DFT results

Q: What does r2SCAN+SOC give for Hf2TiMo9 (space group Immm)?
A: The heat of formation is -0.08 eV atom⁻¹.

Task: estimate the r2SCAN+D3(BJ)-ATM result for a cubic Ca2RuH6(111) slab (space group Fm-3m) (16.4 Å thick layer).
Answer: theoretical band-gap energy 2.81 eV